Calculated properties

crystal; space group; case; method; remark; maximum stable charge state [e]
polar orthorhombic zirconium(IV) oxide; -; Ce_{Zr} center; HSE06 hybrid DFT; "a further charge may be stable; not checked against measurements"; 0.00
rhombohedral YOF; R-3m; Se on O's site; r²SCAN with HSE06 band edges; a further charge may be stable; 6